DFT results

With DFT (r2SCAN), we obtain for substitutional B at the Σ5 (210)[001] symmetric tilt grain boundary in diamond-structure Si (substituting for Si on the boundary plane, charge -1, one solute atom per 0.99 nm²) (remark: not checked against measurements; no finite-size charge correction) an energy change on moving the solute from a substitutional site in bulk Si to the segregation site of 0.12 eV.